Computed values

At the RPBE//rev-vdW-DF2 level, the reaction RuOF4* + Al* → RuOF3* + AlF* on Ru(0001) precovered with 13.8 Al per nm² (1.02 nm² cell) (remark: an adsorbed state may be short-lived; it may split as it lands; the surface itself rearranges; the barrier may be too high, as the path starts above the reactants' lowest state; the barrier may be too low, as DFT didn't follow the whole path) shows an activation barrier from reactants adsorbed at infinite separation of 1.58 eV. According to rev-vdW-DF2, the reaction NH2* + O* → NH* + OH* on Si/Ti-terminated C54-TiSi2(131) (axes a < b < c) (remark: this method missed its lab check; a much lower path may exist) has an activation barrier from reactants adsorbed at infinite separation of 1.44 eV. According to optB88-vdW//rev-vdW-DF2, the reaction Mo(C6H6)2* + O* → Mo(cyclo[CCHCHCHCHCH])(C6H6)* + OH* on Mo(321) precovered with 10.8 O per nm² (1.67 nm² cell) (remark: the same calculation in rev-vdW-DF2 missed its lab check on clean surfaces' barriers; includes a transfer of charge that depends on the cell, and is probably overstated; an adsorbed state may be short-lived; it may split as it lands; the barrier may be too high, as the path starts above the reactants' lowest state) has an activation barrier from reactants adsorbed at infinite separation of 2.60 eV. At the optB88-vdW//rev-vdW-DF2 level, the reaction Si2H6* + Cl* → SiH3SiH2* + HCl* on Ru/Si-terminated CsCl-type RuSi(110) precovered with 7.2 Cl per nm² (0.97 nm² cell) (remark: the same calculation in rev-vdW-DF2 missed its lab check on clean surfaces' barriers; the surface itself rearranges; the layer rearranges into a higher form than its reference, and a lower one may exist; the barrier may be far too high, as the path may not begin at the reactant's lowest pose) shows an activation barrier from reactants adsorbed at infinite separation of 1.41 eV. According to rev-vdW-DF2, the reaction Si3H8* + I* → SiH3SiH2SiH2* + HI* on Si-terminated NbSi2(10-12) precovered with 5.2 I per nm² (1.53 nm² cell) (remark: this method missed its lab check on clean surfaces' barriers; an adsorbed state may be short-lived; the barrier may be too high, as the path starts above the reactants' lowest state; the surface itself rearranges) has an activation barrier from reactants adsorbed at infinite separation of 1.90 eV. According to rev-vdW-DF2, the surface step Al(C2H5)2* + NiCl2* → Al(C2H5)2Cl* + NiCl* on the aluminum-terminated (10-11) face of Ni2Al3 (remark: this method missed its lab check; the saddle is only one stage's, and another may be higher; DFT didn't follow the whole path) has an activation barrier from reactants adsorbed at infinite separation of 0.56 eV. At the rev-vdW-DF2 level, the reaction MoCl4* + Si* → MoCl3* + SiCl* on Si-terminated Mo3Si(110) precovered with 8.9 Si per nm² (1.35 nm² cell) (remark: this method missed its lab check on clean surfaces' barriers) shows an activation barrier from reactants adsorbed at infinite separation of 0.61 eV and a ΔETS relative to the clean surface (gas-phase reference for both) of 1.40 eV. According to r2SCAN+rVV10//rev-vdW-DF2, the elementary step CH2C* + O* → CHC* + OH* on Rh(100) (remark: the same calculation in rev-vdW-DF2 missed its lab check) has an activation barrier from reactants adsorbed at infinite separation of 0.95 eV. At the optB88-vdW//rev-vdW-DF2 level, MoBr4* + H* → MoBr3* + HBr* on the Mo/N-terminated β-Mo2N(001) surface (remark: the same calculation in rev-vdW-DF2 missed its lab check; the program warned about an electronic state; close to its periodic image, so may depend on the cell's size; a much lower path may exist; the path's real top is probably higher; probably too high; only an estimate, as no saddle converged; a reactant or product has no intact minimum) shows an activation barrier from reactants adsorbed at infinite separation of 2.92 eV. At the RPBE//rev-vdW-DF2 level, the reaction Mo((CH3)3CN)2(N(CH3)2)2* + H* → Mo((CH3)3CN)2(N(CH3)2)* + HN(CH3)2* on Mo/Si-terminated tetragonal MoSi2(110) shows an activation barrier from reactants adsorbed at infinite separation of 0.80 eV. At the optB88-vdW//rev-vdW-DF2 level, the reaction Ir(EtCp)(chd)* + O* → Ir(chd)* + cyclo[C(CH2CH3)(O)CHCHCHCH]* on Ir(111) precovered with 5.0 O per nm² (1.61 nm² cell, chd: 1,3-cyclohexadiene) (remark: the same calculation in rev-vdW-DF2 missed its lab check on clean surfaces' barriers; an adsorbed state may be short-lived; the path may rise further; only an estimate, as no saddle converged) shows an activation barrier from reactants adsorbed at infinite separation of 1.24 eV. At the RPBE//rev-vdW-DF2 level, the reaction Al(C2H5)* + H* → Al* + C2H6* on Al/Ru-terminated RuAl(110) shows an activation barrier from reactants adsorbed at infinite separation of 1.94 eV. At the optB88-vdW//rev-vdW-DF2 level, the reaction HfCpN* + H* → HfN* + CpH* on Hf/N-terminated HfN(100) (remark: the same calculation in rev-vdW-DF2 missed its lab check; the saddle is only one stage's, and another may be higher; DFT didn't follow the whole path) shows an activation barrier from reactants adsorbed at infinite separation of 2.19 eV. At the rev-vdW-DF2 level, the reaction Co(Me-amd)2* + H* → Co(Me-amd)* + HMe-amd* on Co(0001) (HMe-amd: N,N'-dimethylacetamidine, Me-amd: N,N'-dimethylacetamidinate) (remark: this method missed its lab check) shows an activation barrier from reactants adsorbed at infinite separation of 1.95 eV. At the optB88-vdW//rev-vdW-DF2 level, the reaction Pt(CH3)2(CO)2* + H* → Pt(CH3)(CO)2* + CH4* on Si-terminated PtSi(011) (axes b < a < c) precovered with 2.5 H per nm² (1.58 nm² cell) (remark: the same calculation in rev-vdW-DF2 missed its lab check on clean surfaces' barriers; it may split as it lands) shows an activation barrier from reactants adsorbed at infinite separation of 1.23 eV. At the r2SCAN+rVV10//rev-vdW-DF2 level, the reaction of adsorbed Ta(CH3O)5 with adsorbed H to form adsorbed Ta(CH3O)4 and CH3OH on the N-terminated (10-11) surface of ε-TaN (remark: the same calculation in rev-vdW-DF2 missed its lab check; the saddle is only one stage's, and another may be higher; DFT didn't follow the whole path) shows an activation barrier from reactants adsorbed at infinite separation of 2.26 eV. According to RPBE//rev-vdW-DF2, the reaction Cu(hfac)(vtms)* + H* → Cu(vtms)* + Hhfac* on Al-terminated θ-CuAl2(001) precovered with 13.7 H per nm² (1.83 nm² cell, Hhfac: hexafluoroacetylacetone (enol), hfac: hexafluoroacetylacetonate, vtms: vinyltrimethylsilane, SiC5H12) (remark: the surface itself rearranges; the layer rearranges into a higher form than its reference, and a lower one may exist; it may split as it lands; may include a further rebuilding of the surface) has an activation barrier from reactants adsorbed at infinite separation of 1.90 eV. According to rev-vdW-DF2, the elementary reaction HfI4(ads) + SiI3(ads) → HfI3(ads) + SiI4(ads) on the Si-terminated (210) surface of HfSi in the b < c < a setting (remark: this method missed its lab check; an adsorbate has partly split; close to its periodic image, so may depend on the cell's size; the barrier may be too low, as DFT didn't follow the whole path; a much lower path may exist) has an activation barrier from reactants adsorbed at infinite separation of 1.33 eV. According to optB88-vdW//rev-vdW-DF2, the reaction Ti(N(CH3)2)3(Cp)* + H* → Ti(N(CH3)2)2(Cp)* + HN(CH3)2* on Si-terminated TiSi(210) (axes b < c < a) (remark: the same calculation in rev-vdW-DF2 missed its lab check; only an estimate, as no saddle converged; further bonds break past the saddle) has an activation barrier from reactants adsorbed at infinite separation of 1.42 eV. According to r2SCAN+rVV10//rev-vdW-DF2, the reaction Ni(EtCp)* + H* → Ni* + EtCpH* on Al-terminated NiAl(100) (EtCpH: 1-ethylcyclopentadiene) (remark: the same calculation in rev-vdW-DF2 missed its lab check; the saddle is only one stage's, and another may be higher; DFT didn't follow the whole path; the saddle is mainly another motion than the bond's breaking) has an activation barrier from reactants adsorbed at infinite separation of 2.17 eV. According to r2SCAN+rVV10//rev-vdW-DF2, the reaction Zr(CH3)2* + H* → Zr(CH3)* + CH4* on Al-terminated D023-ZrAl3(110) (remark: the same calculation in rev-vdW-DF2 missed its lab check; the saddle is only one stage's, and another may be higher; DFT didn't follow the whole path) has an activation barrier from reactants adsorbed at infinite separation of 0.95 eV. According to rev-vdW-DF2, the reaction CH3N(CH)CH2CH(CH3)O* + O* → CH3N(C)CH2CH(CH3)O* + OH* on Ni(111) (remark: this method missed its lab check; only an estimate, as no saddle converged) has an activation barrier from reactants adsorbed at infinite separation of 0.67 eV. At the rev-vdW-DF2 level, the reaction H2* + Cl* → HCl* + H* on Si-terminated tetragonal WSi2(112) precovered with 8.0 Cl per nm² (1.24 nm² cell) (remark: this method missed its lab check on clean surfaces' barriers; the surface itself rearranges; the layer rearranges into a lower form than its reference; the layer has a lower arrangement that the search missed; the barrier may be too high, as the path starts above the reactants' lowest state; may include a further rebuilding of the surface; DFT didn't follow the whole path) shows an activation barrier from reactants adsorbed at infinite separation of 1.42 eV. At the r2SCAN+rVV10//rev-vdW-DF2 level, the reaction SiH4* + I* → SiH3* + HI* on the Si/Ti-terminated Ti5Si3(0001) surface (remark: the same calculation in rev-vdW-DF2 missed its lab check; run without spin, with rev-vdW-DF2's change with spin added; the program warned about an electronic state; a much lower path may exist; the path's real top is probably higher; only an estimate, as no saddle converged) shows an activation barrier from reactants adsorbed at infinite separation of 3.38 eV.